crystal, space group, system, theory, remark, result
clean TiN(100) slab, -, "N atom (bonded to 2 C and Si, and to Ti of the surface) of intact adsorbed SiMe3(NMe2), 0.86 nm⁻² coverage", RPBE ΔSCF on r2SCAN+rVV10 geometries, not checked against measurements; the hole is probably overscreened in this small cell, "N 1s BE shift from N attached to 2 C and one Si in TMSDMA vapor, after addition of the adsorbate-free substrate's work function -0.58 eV"
intermetallic SrAg₅, No. 191, at the r2SCAN equilibrium geometry, DFT (r2SCAN), -, Fermi velocity averaged over the Fermi surface 10.2 ×10⁵ m/s
monoclinic gallium sesquioxide, -, "interstitial carbon (Cᵢ), μ_tot(q = 0) = 0 μB, μ_tot(q = -1) = 1 μB, q = 0 in a metastable atomic configuration", DD-r2SCAN, -, (0/-1) thermodynamic transition level above the valence band edge 4.37 eV; (0/-1) thermodynamic transition level below the conduction band edge 1.17 eV
gaseous Mo(O)MeCl, -, name: chloro(methyl)oxomolybdenum, ωB97M-V//ωB97X-D3(BJ), -, molybdenum 4d content of the orbital vacated by vertical electron removal 62 %; molybdenum 5s content of the orbital vacated by vertical electron removal 16 %; carbon 2p content of the orbital vacated by vertical electron removal 11 %; oxygen 2p content of the orbital vacated by vertical electron removal 6 %; rms radius of the orbital vacated by ionization without geometry relaxation 1.4 Å
gaseous PtBr2, -, name: platinum dibromide, ωB97M-V//ωB97X-D3(BJ), -, platinum 5d content of the orbital vacated by vertical electron removal 55 %; platinum 6s content of the orbital vacated by vertical electron removal 32 %; bromine 4p content of the orbital vacated by vertical electron removal 12 %; rms radius of the orbital vacated by ionization without geometry relaxation 1.4 Å
gas-phase dissociative ionization e⁻ + RhMeF → RhF + CH3⁺ + 2 e⁻, -, -, r2SCAN-D4//ωB97X-D3(BJ), not checked against measurements; an electronic state is unsure, thermodynamic energy threshold E_thr at 0 K 12.43 eV
amorphous HfO2 on amorphous In3GaZn2O8, -, "O vacancy (charge +2; 4.4 Å into the amorphous HfO2 from the interface; nearest its centre are O at 0.3 Å, Hf at 2.1 Å and Hf at 2.2 Å) in a stack", PBEsol on HSE06 geometries, atoms' shifts narrowly missed their lab check; one small model of the interface; includes a wider rearrangement of the stack; atoms move off their sites; the defect has rebonded away from its first site, "defect-induced initial-state O 1s core-level shift for one atom 0.3 Å from the defect center 0.46 eV; defect-induced initial-state Hf 4f core-level shift for one atom 2.1 Å from the defect center 0.36 eV; defect-induced initial-state Hf 4f core-level shift for one atom 2.2 Å from the defect center 0.15 eV; defect-induced initial-state Hf 4f core-level shift for one atom 2.3 Å from the defect center 0.14 eV; defect-induced initial-state O 1s core-level shift for one atom 2.6 Å from the defect center 0.24 eV; defect-induced O 1s core-level binding energy shift (initial-state approximation, single atom at 2.7 Å from the defect centre, lower-valued of 2 groups there) 0.19 eV"
the reaction 2 Ni(Me-amd)2(g) + 1/2 Si2H6(g) → Ni2Si(s) + 4 CH3NC(CH3)NCH2(g) + 7/2 H2(g), -, "Me-amd: N,N'-dimethylacetamidinate", CCSD(T) with measured sublimation enthalpies and rev-vdW-DF2's formation energy of the solid, -, ΔH_rxn(298 K) 1.70 eV
reaction TiF4* + SiCl3* → TiF3* + SiCl3F* on Si-terminated C49-TiSi2(021) (axes a < c < b), -, -, rev-vdW-DF2, this method puts whole depositions too far uphill; the surface itself rearranges, ΔE_rxn (species adsorbed separately) -0.35 eV
In-Zn-O in the amorphous phase (In:Zn at. ratio 1:1), -, "In atom (bonded to 6 O at 2.15 to 2.26 Å), no defects, quench #1", HSE06 on r2SCAN geometries, "such values missed their lab check, which had only other elements; a learned potential made the glass", ¹¹⁵In C_Q -167 MHz
gaseous AlBr3(thf), -, name: tribromo(tetrahydrofuran)aluminium, ωB97M-V//ωB97X-D3(BJ), not checked against measurements, IP_vert 9.88 eV; IE_ad 9.18 eV; EA_ad (anion is a loosely bound fragment complex) 0.15 eV; vertical electron detachment energy of the weakly bound anionic fragment complex 2.78 eV
amorphous Si3N4 with 4.3 NH2 and 4.3 NH per nm², -, "reaction N-[C6H12BO2]* + MoO2Cl2 → N-MoOCl2(O[C6H12BO2])* at a full inhibitor layer of pinacolborane (bound by HBpin + H* → BC6H12O2* + H2; 1.7 per nm²), 1.16 nm² cell, gas at 10 Pa", transition-state theory on optB88-vdW//r2SCAN+rVV10, not checked against measurements; its edge-sharing tetrahedra may be unusually reactive; one patch of a glass that a learned potential made; the slab has a lower form; with estimated vibrations, "log k (base 10, k in s⁻¹) for the surface reaction from the adsorbed state at 400 °C 2.1"
"H-covered Si(001)-2×1, strained by +1.5% in its plane", -, "reaction SiH4(g) + H* → SiH3* + H2(g) (exchange with a surface group; the molecule's Si atom gives one of its own H atoms to the leaving group, and takes the surface's) at a surface Si atom, 2.44 nm² cell", r2SCAN+rVV10, -, new Si-Si bond length in the product 2.34 Å; Si-H internuclear distance across the new bond in the optimized product structure 1.49 Å
amorphous oxide with a metal composition of In:Ga:Zn = 1:3:6, -, "O atom (bonded to 1 Ga and 2 Zn at 1.80 to 1.93 Å), no defects, quench #4", DFT (r2SCAN), such values missed their lab check; a learned potential made the glass, ¹⁷O C_Q 4.96 MHz; ηQ 0.61
electron-impact ion-pair formation from gas-phase CrBr₂ giving CrBr⁺ and Br⁻, -, -, CCSD(T)//ωB97X-D3(BJ), not checked against measurements, thermodynamic energy threshold E_thr at 0 K 8.20 eV
rutile GeO2, P42/mnm, "F on O's site next to a vacancy of O, in the lowest form on its migration path", DFT (r2SCAN), a rival form or path lies close; not checked against measurements, "charge-state +1 relaxation volume, Fermi level pinned to the valence band edge -1.1 Å³; defect relaxation volume in charge state +1 at EF = E_CBM 7.1 Å³"
fluorinated (1̄11) facet of m-ZrO₂ carrying 18.0 F per square nanometre, -, "reaction Zr* + 4 F* + 4 Hacac(g) → Zr vacancy + Zr(acac)4(g) + 4 HF(g) at a top Zr atom (originally bonded to already come out onto the surface, 6.4 Å from its site, and has 6 F), after surface restructuring, in a cell of 1.33 nm²", rev-vdW-DF2//r2SCAN+rVV10, "r2SCAN+rVV10 missed its lab check on which materials etch; the surface has many rebuilt forms, and lower ones may exist; the surface is metastable, as it has a lower form", net reaction energy per atom removed 2.45 eV
amorphous In-Ga-Zn oxide (In:Ga:Zn = 5:1:3), -, "O atom (bonded to 1 In and 3 Zn; 3.49 Å from the defect) at an O vacancy holding one H (charge +1; as H on metal; the missing O was bonded to 3 In and 1 Zn; nearest metals In at 2.0 Å, In at 2.4 Å, In at 2.5 Å, Zn at 2.9 Å and In at 3.4 Å)", DFT (r2SCAN), "not checked against measurements; a learned potential made the glass; the structure isn't a minimum in HSE06; without the cell's charged background, about 0.2 eV higher per unit of positive charge; with the core hole its sign may differ", "initial-state ΔBE(O 1s) vs. the O mean in the defect-free film -0.17 eV; O 1s BE shift (initial state only, same atom, defective minus pristine) 0.07 eV"
bare Mo(110) substrate, -, "ordered monolayer of the carboxylic acid C11H5F17O2 (R-COOH → RCOO* + ½ H2, R = 1H,1H,2H,2H-perfluorodecyl)", optB88-vdW on rev-vdW-DF2 geometries, "this kind of calculation missed its lab check; at one density or more, a carboxylate has bent over, and binds through its carbon too", SAM packing density with the lowest energy per adsorbate (2.38 vs 2.86 vs 3.58) 2.38 molecules/nm²
Σ3 (110)/(114)[11̄0] asymmetric tilt grain boundary in CsCl-type RuAl, -, -, RPBE, not checked against measurements, W_sep 3.10 J m-2
amorphous InGaZnO₄ with a low mass density of 5.24 g cm⁻³, -, "O atom (neighbours Ga at 1.81 Å (which has 4 O), Ga at 1.89 Å (4 O), In at 2.19 Å (6 O); 2.63 Å from the defect) at an O vacancy (charge +1; the missing O was bonded to 2 Ga and 1 Zn; nearest metals Ga at 1.8 Å, Ga at 1.8 Å, Zn at 2.2 Å, Ga at 3.2 Å and In at 3.4 Å)", HSE06 on r2SCAN geometries, a learned potential made the glass; this form is never the stable one in HSE06, s-channel spin population in the atom's projector augmented-wave sphere 0.006 electrons; p-orbital spin population in the atom's PAW sphere 0.048 electrons
Dy₂O₃ (dysprosium sesquioxide), No. 206, chlorine-on-oxygen substitution (Cl(O)), hybrid DFT (HSE06), a lower state may be missing; this method missed its lab check on levels, "PL FWHM (300 K, hole capture, initial charge 0) 0.63 eV"
fivefold-coordinated site on the α-AlF₃ (011̄2) surface, -, "reaction Al* + 3 F* + 3 Sn(acac)2(g) → Al vacancy + Al(acac)3(g) + 3 SnF(acac)(g) at a top Al atom (originally bonded to 5 F), simulation cell with a 1.92 nm² cross-section parallel to the surface", HSE06-D3(BJ)//r2SCAN+rVV10, r2SCAN+rVV10 missed its lab check on which materials etch, net reaction energy per atom removed 3.37 eV
the transition state of the gas-phase oxidative addition NiCl2 + H2O → NiH(OH)Cl2, -, triplet path, ωB97X-D3(BJ), -, breaking O–H bond length 1.63 Å; bond order (Mayer) of the O–H bond undergoing cleavage 0.30; length of the forming Ni–O bond 1.77 Å; Mayer bond order between the bond-forming Ni and O atoms 0.82; length of the forming Ni–H bond 1.43 Å; Mayer bond order between the bond-forming Ni and H atoms 0.70